DFT results

Crystal; Case; Theory; Remark; Initial-state ΔBE(O 1s) vs. the O mean in the defect-free film [eV]; Initial-state ΔBE(O 1s) vs. the same atom without the defect [eV]
a-InGaZnO4 (cooling rate 3 K/ps); "O atom (bonded to 1 In, 1 Ga and 2 Zn; 2.89 Å from the defect) at an O vacancy holding one H (charge +1; as H on metal; the missing O was bonded to 2 Ga and 1 Zn; nearest metals Ga at 1.7 Å, Zn at 1.8 Å, Ga at 2.1 Å, Zn at 3.6 Å and In at 3.6 Å)"; DFT (r2SCAN); "not checked against measurements; a learned potential made the glass; includes a lasting rearrangement of the glass; without the cell's charged background, about 0.2 eV higher per unit of positive charge; with the core hole its sign may differ"; 0.30; -0.11